Within DFT-r2SCAN, hexagonal BaYZn4 in P6/mmm, no. 191 is found to have a barium 5d density of states at the Fermi energy per eV per barium atom of 0.85, an yttrium 4d density of states at the Fermi energy per eV per yttrium atom of 1.10 and a zinc 3d density of states at the Fermi energy per eV per zinc atom of 0.006.
Within DFT-r2SCAN, monoclinic Sc2Hf3Fe2 in C2/m, no. 12 is found to have a scandium 3d density of states at the Fermi energy per eV per scandium atom of 0.86, a hafnium 5d density of states at the Fermi energy per eV per hafnium atom of 0.71 and an iron 3d density of states at the Fermi energy per eV per iron atom of 0.40.
LaRhPt2 in R-3m was studied in DFT-r2SCAN, where its lanthanum 5d density of states at the Fermi energy per eV per lanthanum atom equals 0.38, its lanthanum 4f density of states at the Fermi energy per eV per lanthanum atom equals 0.045, its rhodium 4d density of states at the Fermi energy per eV per rhodium atom equals 0.87 and its platinum 5d density of states at the Fermi energy per eV per platinum atom equals 0.48.
tetragonal Y2Pd3AuGa4 in P-4m2, no. 115 was studied in DFT-r2SCAN, where its yttrium 4d density of states at the Fermi energy per eV per yttrium atom equals 0.91, its palladium 4d density of states at the Fermi energy per eV per palladium atom equals 0.25, its gold 5d density of states at the Fermi energy per eV per gold atom equals 0.15, its gallium 4s density of states at the Fermi energy per eV per gallium atom equals 0.048 and its gallium 4p density of states at the Fermi energy per eV per gallium atom equals 0.53.
Within r2SCAN+rVV10, rhombohedral Rb3BiU3Se8 in R-3m, no. 166 is found to have a bismuth 6s density of states at the Fermi energy per eV per bismuth atom of 0.00, a bismuth 6p density of states at the Fermi energy per eV per bismuth atom of 0.007, a uranium 6d density of states at the Fermi energy per eV per uranium atom of 0.11, a uranium 5f density of states at the Fermi energy per eV per uranium atom of 0.86 and a selenium 4p density of states at the Fermi energy per eV per selenium atom of 0.058.
orthorhombic La3Rh2Ag2Si4 in Immm, no. 71 was studied in DFT-r2SCAN, where its lanthanum 5d density of states at the Fermi energy per eV per lanthanum atom equals 1.03, its lanthanum 4f density of states at the Fermi energy per eV per lanthanum atom equals 0.086, its rhodium 4d density of states at the Fermi energy per eV per rhodium atom equals 0.48, its silver 4d density of states at the Fermi energy per eV per silver atom equals 0.071 and its silicon 3p density of states at the Fermi energy per eV per silicon atom equals 0.33.
Within DFT-r2SCAN, hexagonal UMo13P9 in P-6m2, no. 187 is found to have a uranium 6d density of states at the Fermi energy per eV per uranium atom of 0.12, a uranium 5f density of states at the Fermi energy per eV per uranium atom of 1.13, a molybdenum 4d density of states at the Fermi energy per eV per molybdenum atom of 0.61 and a phosphorus 3p density of states at the Fermi energy per eV per phosphorus atom of 0.059.
Within r2SCAN+rVV10, orthorhombic Y4ZnTe3 in Cmmm, no. 65 is found to have an yttrium 4d density of states at the Fermi energy per eV per yttrium atom of 0.50, a zinc 3d density of states at the Fermi energy per eV per zinc atom of 0.009, a tellurium 5s density of states at the Fermi energy per eV per tellurium atom of 0.002 and a tellurium 5p density of states at the Fermi energy per eV per tellurium atom of 0.067.
Within DFT-r2SCAN, MnRh3Zn4 in P4/mmm is found to have a manganese 3d density of states at the Fermi energy per eV per manganese atom of 0.32, a rhodium 4d density of states at the Fermi energy per eV per rhodium atom of 0.56 and a zinc 3d density of states at the Fermi energy per eV per zinc atom of 0.014.
orthorhombic Y2SnSb in Cmcm, no. 63 was studied in r2SCAN+rVV10, where its yttrium 4d density of states at the Fermi energy per eV per yttrium atom equals 0.47, its tin 5s density of states at the Fermi energy per eV per tin atom equals 0.004, its tin 5p density of states at the Fermi energy per eV per tin atom equals 0.33, its antimony 5s density of states at the Fermi energy per eV per antimony atom equals 0.001 and its antimony 5p density of states at the Fermi energy per eV per antimony atom equals 0.069.
monoclinic Sc4CPS2 in P2/m, no. 10 was studied in DFT-r2SCAN, where its scandium 3d density of states at the Fermi energy per eV per scandium atom equals 0.38, its carbon 2p density of states at the Fermi energy per eV per carbon atom equals 0.054, its phosphorus 3p density of states at the Fermi energy per eV per phosphorus atom equals 0.056 and its sulfur 3p density of states at the Fermi energy per eV per sulfur atom equals 0.047.
hexagonal SrRh6GeSb3 in P-6m2, no. 187 was studied in DFT-r2SCAN, where its strontium 4d density of states at the Fermi energy per eV per strontium atom equals 0.21, its rhodium 4d density of states at the Fermi energy per eV per rhodium atom equals 0.55, its germanium 4s density of states at the Fermi energy per eV per germanium atom equals 0.031, its germanium 4p density of states at the Fermi energy per eV per germanium atom equals 0.15, its antimony 5s density of states at the Fermi energy per eV per antimony atom equals 0.031 and its antimony 5p density of states at the Fermi energy per eV per antimony atom equals 0.27.